Relaxed structures from a DFT study of the gas-phase ligand exchange WHBr4 + BH3 → WH2Br3 + BH2Br

They can include metastable forms and fragments. Learned potentials proposed many of the starting structures.

The reactants' complex (1 B, 4 Br, 4 H and 1 W atoms, doublet), relaxed in ωB97X-D3(BJ):
10
pbc="F F F"
W -0.864 -0.402 0.047
Br -2.634 -0.805 1.621
Br -1.639 1.884 -0.128
Br 0.345 -2.247 1.044
Br -1.514 -1.302 -2.023
H 0.519 0.502 0.889
B 1.351 0.608 -0.147
H 0.69 0.025 -1.075
H 2.311 -0.04 0.145
H 1.436 1.777 -0.372

The reactants' complex (1 B, 4 Br, 4 H and 1 W atoms, doublet), relaxed in ωB97X-V:
10
pbc="F F F"
W -0.821 -0.467 -0.035
Br -2.226 -0.497 1.924
Br -1.831 1.669 -0.695
Br 0.408 -2.396 0.847
Br -1.411 -1.563 -2.069
H 0.363 0.561 0.954
B 1.265 0.698 0.002
H 0.709 0.024 -0.972
H 2.25 0.118 0.349
H 1.295 1.852 -0.306

An intermediate (1 B, 4 Br, 4 H and 1 W atoms, doublet), relaxed in ωB97X-D3(BJ):
10
pbc="F F F"
W -0.032 0.621 0.414
Br 1.543 2.288 -0.354
Br -1.896 1.956 -0.407
Br 1.294 0.235 2.421
Br -1.29 -1.713 0.416
H -1.116 0.687 1.678
B 0.149 -1.189 -0.892
H -0.268 -0.094 -1.386
H 0.488 -1.947 -1.736
H 1.126 -0.844 -0.154
